Calculated properties

the reaction Ru(EtCp)2* → Ru(cyclo[C(CH2CH3)CCHCHCH])(EtCp)* + H* on Ru(10-15) precovered with 5.9 O per nm², 1.69 nm² cell
functional: RPBE//rev-vdW-DF2
remark: the layer rearranges into a higher form than its reference, and a lower one may exist; the search may have missed a lower arrangement of the layer; it binds differently on the clean surface
ΔE_TS relative to the clean surface (gas-phase reference for both): 1.10 eV